monoclinic HfO2(001) between TaN(001) electrodes, O atom (bonded to 2 Hf at 1.90 to 1.95 Å with an angle of 140°; 2.5 Å from the defect's centre; 2.7 Å into the monoclinic HfO2(001) from the electrode's outer plane) at an O vacancy (1.9 Å into the monoclinic HfO2(001) from the electrode's outer plane) in a stack; PBEsol ΔSCF on r2SCAN geometries (remark: atoms' shifts narrowly missed their lab check; one small model of the interface; the stack has a lower, rebuilt form; atoms move off their sites; the oxide's binding energies are probably too high); Fermi-level-referenced O 1s binding energy (calibrated with one measured line) 530.64 eV